DFT results

When a gallium dopant on a silicon site (Ga_Si) in ZrFe10Si2 (C2/m) (1 of 4 replaced) is calculated with SOGGA, the density of states within about 0.4 eV of the Fermi level is 0.927 states/eV per atom, the spin polarisation near the Fermi level is -12.84 %, the net spin moment of the cell is 37.38 μB and the largest spin moment on one atom is 2.212 μB.

When TiNi4P2 (P42/mnm) is calculated with SOGGA, the density of states within about 0.4 eV of the Fermi level is 0.767 states/eV per atom.